First-principles data

Task: estimate the RPBE result for Ta-decorated Σ3 (111)[1-10] STGB of BCC Mo (1.45 solute atoms per nm²) (remark: the same calculation in r2SCAN missed its lab check; the solute's site lies off the boundary plane).
Answer: segregation energy from its most stable site in bulk Mo (negative if bound) (most stable site) 0.03 eV